HSE06 hybrid DFT gives the La(Y) defect in Y2Rh3Ge (R-3m, rhombohedral) (1 in 8) a D(E) averaged from about 0.4 eV below to about 0.4 eV above EF of 0.390 states/eV per atom.